Ba2AgGa (P21/m) by r2SCAN => elastic constant (C44) 5.5 GPa, elastic constant (C55) 9.6 GPa, elastic constant (C66) 8.5 GPa, elastic constant (C15) 1.1 GPa, elastic constant (C25) 1.5 GPa, elastic constant (C35) -1.4 GPa
GaIr₅Mg₂Si₂ (No. 127) by r2SCAN => plasma frequency 4.19 eV, rms Fermi velocity 5.98 ×10⁵ m/s, resistivity times mean free path 17.7 ×10⁻¹⁶ Ω m², lowest plasma frequency 2.76 eV, highest plasma frequency 6.12 eV, resistivity times mean free path along best axis 8.41 ×10⁻¹⁶ Ω m²
ZrTaB4 (P6/mmm) by r2SCAN => mean Bader basin volume (Zr) 11.8 Å³, mean Bader basin volume (Ta) 11.4 Å³, mean Bader basin volume (B) 8.7 Å³
Cu₂LuP₂Rb (No. 164) by r2SCAN => computed band gap 0.00 eV
Cl₆HgLi₂Zn (No. 146) by r2SCAN => formation energy -1.43 eV/atom
Ru₆Ti₅Zr (No. 71) by r2SCAN => shear modulus 110 GPa, Young's modulus 283 GPa, Poisson ratio 0.29, density 8.69 g/cm³, hydrostatic bulk modulus 221 GPa, universal anisotropy index 0.41
BiBr₆MgTl (No. 163) by r²SCAN + spin-orbit coupling => valence spin splitting 0.00 meV, valence spin splitting coefficient α 0.00 eV Å, conduction spin splitting 0.00 meV, conduction spin splitting coefficient α 0.00 eV Å
Fe₈HfMg₃ (No. 160) by r2SCAN => electrons per atom (filled shells, Hf 5d) 3.4, band centre from the Fermi level (filled shells, Hf 5d) -2.19 eV, electrons per atom (filled shells, Fe 3d) 6.8, band centre from the Fermi level (filled shells, Fe 3d) -2.36 eV
Na3GeSe3 (P21/c) by r²SCAN + spin-orbit coupling => valence spin splitting 0.00 meV, valence spin splitting coefficient α 0.00 eV Å, conduction spin splitting 0.00 meV, conduction spin splitting coefficient α 0.00 eV Å
MgNi₂O₄ (No. 8) by r²SCAN+U => magnetisation 0.22 T
Co₂Ni₂Te₅ (No. 2) by HSE06 => computed band gap 0.00 eV
Li2TcO3 (C2/c) by r2SCAN => hole mass (at 3° from the normal to the bc plane) 3.9 m_e, hole mass (at 3° from c) 9.5 m_e